crystal	case	functional	remark	result
Pd on Pt's site beside a vacancy of Se in free-standing monolayer 1T-PtSe2	-	HSE	such sites, shapes and spins missed their lab check	nearest-neighbour Pd–Se distance in charge state -1 2.46 Å; Bader charge of Pd for the defect in charge state -1 0.23 e; nearest-neighbour Pd–Se distance in charge state -2 2.44 Å; Bader charge of Pd for the defect in charge state -2 0.18 e
2H-WSe2	Pd_i defect	r2SCAN+rVV10	-	nearest-neighbour Pd–Se distance, charge state 0 2.33 Å